Simulation summary

When KGdW2O8 (C2/c) is calculated with DFT (r2SCAN), the effective density of valence states at 300 K is 3.6e+20 per cm³, the distance to the next valence band of its spin is 0.03 eV and the distance to the valence top of the other spin is 0.01 eV.

We ran r2SCAN+rVV10 shifted to the HSE06 gap on AsBr3Ca6P2 (C2/m, monoclinic) and found that its refractive index at 589 nm (perpendicular to the ab plane) is 2.47, its refractive index at 589 nm (along b) is 2.59 and its refractive index at 589 nm (along a) is 2.59.

When CaLiP (Pnma, orthorhombic) is calculated with r2SCAN shifted to the HSE06 gap, the calculated onset above band gap is 0.51 eV, the onset of direct absorption at 10 per μm is 3.01 eV, the direct absorption at 589 nm is 0.020 per μm and the efficiency of an ideal solar cell 0.5 μm thick by direct absorption is 11.4 %.

When LiY4S5 (I4/m) is calculated with DFT (r2SCAN), the mean Bader charge (Li) is 0.91 e, the mean Bader charge (Y) is 1.80 e and the mean Bader charge (S) is -1.62 e.

When Ru4Sc11 (Fm-3m, cubic) is calculated with DFT (r2SCAN), the electrons per atom (filled shells, Sc 3d) is 1.8, the band centre from the Fermi level (filled shells, Sc 3d) is -1.47 eV, the electrons per atom (filled shells, Ru 4d) is 7.6 and the band centre from the Fermi level (filled shells, Ru 4d) is -1.99 eV.

When Ga16Ir7Zr6 (Fm-3m, cubic) is calculated with DFT (r2SCAN), the states at the Fermi level per eV per atom of its element (Zr 4d) is 1.08, the states at the Fermi level per eV per atom of its element (Ir 5d) is 0.44, the states at the Fermi level per eV per atom of its element (Ga 4s) is 0.050 and the states at the Fermi level per eV per atom of its element (Ga 4p) is 0.20.

When C22H18CuLu2N2O18 (P-1, triclinic) is calculated with r2SCAN+rVV10, the shear modulus is 10.7 GPa, the Young's modulus is 27.6 GPa, the Poisson ratio is 0.29, the density is 2.70 g/cm³, the hydrostatic bulk modulus is 20.0 GPa and the universal anisotropy index is 2.9.

We ran r2SCAN+rVV10 on PbEuI4 (P2/m) and found that its energy above hull is 4 meV/atom, its cohesive energy is 3.18 eV/atom, its density is 5.58 g/cm³ and its formation energy with spin-orbit coupling is -1.235 eV/atom.